Mo diffusion along the Σ13 (31-40)[0001] symmetric tilt grain boundary in hcp Ru
functional: RPBE
remark: the same calculation in r2SCAN missed its lab check
energy of Mo in the substitutional position above its ground-state configuration there: 0.00 eV
energy of the Mo_Ru–V_Ru pair relative to the most stable Mo state there: 1.34 eV
Mo interstitial(cy) energy relative to the Mo ground-state configuration there: 1.88 eV